A neutral Y atom on Ga's site in 2×2 Ga adatom structure of clean GaN(0001) (1.05 nm² supercell) was studied in r2SCAN+rVV10 (remark: this method missed its lab check; includes a rearrangement of the surface), where its segregation energy from the fifth atomic plane to a site in the topmost plane that bears an adatom (negative means favourable) equals -0.28 eV, its E_seg (atomic layer 5 → threefold site in layer 1, negative = favorable) equals -1.92 eV and its relative energy of the impurity in the third vs. the fifth atomic layer (negative if the third is more stable) equals -0.02 eV.
Within r2SCAN+rVV10, a neutral Sb atom on N's site in 2×2 Al adatom structure of clean AlN(0001̄) (1.00 nm² supercell) (remark: this method missed its lab check; includes a rearrangement of the surface) is found to have a segregation energy from the fifth atomic plane to a site in the topmost plane that bears an adatom (negative means favourable) of -6.19 eV, an E_seg (atomic layer 5 → threefold site in layer 1, negative = favorable) of -5.38 eV and a relative energy of the impurity in the third vs. the fifth atomic layer (negative if the third is more stable) of -2.66 eV.